DFT results

Compound  Symmetry  Case  Method  Remark  Result  expt.
ScAl3C3  P6_3/mmc  Sn at the Al position (4-fold site), 1 in every 24 substituted  DFT-LDA  doubtful: it includes the strain energy of another functional's geometry  energy of substitution 2.25 eV  -
MgO(001)  Fm-3m  4.2 Å thick  r²SCAN  -  CBM depth below vacuum 1.60 eV  MgO (Fm-3m): electron affinity = 1 eV
CaZnBiF(100)  P4/nmm  8.4 Å thick  r²SCAN  -  ionization potential 2.80 eV  -
RhPt  P4/mmm  (101) surface, 20.3 Å film  r2SCAN+SOC  doubtful: it includes the strain energy of another functional's geometry  surface energy γ 1.99 J m-2  -
SnGe  P6_3mc  -  r²SCAN  -  unit cell dimension a 4.319 Å; c-axis lattice parameter 7.122 Å  -
Cu3TaSe3S  R3m  -  r²SCAN  -  E_f -0.64 eV/atom  -
In2GaP3  P3m1  -  GGA-PBEsol  -  unit cell dimension a 4.053 Å; c-axis lattice parameter 9.958 Å  -
Pb5S4Se  R-3m  (11-20) surface, 6.4 Å film  BLYP  doubtful: it includes the strain energy of another functional's geometry  surface energy γ 0.41 J m-2  -
CsScW2O8  P-3m1  -  MACE-MPA-0 (machine-learned potential)  -  highest zone-center phonon frequency of the computed cell 949.7 1/cm  -
Sc2AlGa3N6  C2/m  -  SevenNet-l3i5 (machine-learned potential)  -  average volume per atom 10.2 Å³ per atom  -
Mg3SSe2(10-10)  P-3m1  9.8 Å thick  DFT-LDA  -  ionization potential 4.48 eV  -
NbWSe3S  Cm  -  PBE+D3(BJ)  -  average volume per atom 19.6 Å³ per atom  -
SnSi4C5  P3m1  P at the C position (site 3 of 5), 1 in every 15 substituted  GGA-PBE  doubtful  energy of substitution 1.59 eV  -
WMoO6  P4mm  Nb substituting for W, 1 in 4  r²SCAN  doubtful: the cell's symmetry or starting geometry may have kept it from a lower structure  total spin magnetic moment of the cell 0.109 Bohr magnetons; largest local spin magnetic moment μ_spin 0.010 Bohr magnetons  -
Pb5S4Te(110)  C2/m  8.2 Å thick  DFT-LDA  -  ionization potential 4.91 eV  -
PbBr2  -  two-dimensional crystal  HSE06@PBE  -  CBM depth below vacuum 4.02 eV  -
Fe3Co2Ni  P-3m1  Li at the Ni position, 1 in every 6 substituted  GGA-PBE  -  unit cell dimension a 4.019 Å; c-axis lattice parameter 4.933 Å; average bond length at the dopant site (8 nearest neighbors) 2.463 Å; per-atom volume change ΔV/V0 -0.086 %  -
CuPt-ordered InAlP2(11-20)  -  12.1 Å thick  rVV10  doubtful: it includes the strain energy of another functional's geometry  surface energy γ 0.85 J m-2  -
MnSe  R-3m  -  GGA-PBE  -  unit cell dimension a 3.820 Å; c-axis lattice parameter 9.308 Å  -
ZrSiC2  R3m  neutral Si interstitial, 64-atom cell  r²SCAN  -  maximum change in position of a host atom 0.216 Å  -
Pt3CuAl8  Cmmm  Sn at the Al position (next to 4 Pt), 1 in every 16 substituted  PET-OMAD-S (machine-learned potential)  -  energy of substitution 0.72 eV  -
Ga2NAs(110)  C2/m  10.2 Å thick  GGA-PBEsol  -  work function 4.42 eV  -
CaMgHf2P4  P4/mmm  neutral Ca antisite on the Mg site, 64-atom cell, chemical potentials of the pure elements  GGA-PBE  -  formation enthalpy -1.11 eV  -
GaNbO4  C2/m  (110) surface, 3.6 Å film  MACE-MPA-0 (machine-learned potential)  -  surface energy γ 0.63 J m-2  -
SnSi  P6_3mc  -  GGA-PBE  -  highest zone-center phonon frequency of the computed cell 334.2 1/cm; mixing energy relative to Si and Sn in the P63/mmc structure 148.6 meV per atom  -
WAl4  P1  -  vdW-DF-cx  doubtful  density of electronic states g(E) within roughly 0.4 eV on either side of the Fermi level 0.285 states/eV per atom  -
CaC2  I4/mmm  neutral vacancy on the Ca sublattice, supercell of 48 atoms, under calcium-rich conditions  r²SCAN  -  formation enthalpy 8.96 eV  -
Na2Bi2S3O  Imm2  -  GGA-PBE  -  E_f -0.79 eV/atom  -
SrCaSTe  R3m  neutral S antisite on the Te site, simulation box of 28 atoms  GGA-PBE  -  calculated max. energy gap near EF 1.749 eV; calculated E_LUMO − E_HOMO 1.749 eV  -
GeSiO4  P2_1  -  GGA-PBEsol  -  E_f -2.25 eV/atom  -
MoOSe  P2_13  neutral Mo antisite on the Se site, simulation box of 24 atoms  r2SCAN+rVV10  doubtful: the average over energy may be far from the value at the Fermi level itself, and can even change the other way  density of electronic states g(E) within roughly 0.4 eV on either side of the Fermi level 0.734 states/eV per atom  -
VSeO4  P2_1/c  Cl at the O position (next to 1 Se and 1 V), x_Cl = 6.25%  GGA-PBE  -  total spin magnetic moment of the cell 5 Bohr magnetons; largest local spin magnetic moment μ_spin 1.529 Bohr magnetons  -